Computed values

## Ge11Si (P3m1, trigonal), neutral vacancy on the Ge sublattice (site 4 of 11), simulation box of 36 atoms
PBEsol results
avg. 1NN radial relaxation around the defect (+ outward, − inward): -0.482 angstrom
maximum atomic displacement in the host lattice: 0.494 angstrom

## Ga3Se2S (Cm, monoclinic), two-dimensional structure, 2L
HSE06@PBE results
calculated E_g^dir: 2.451 eV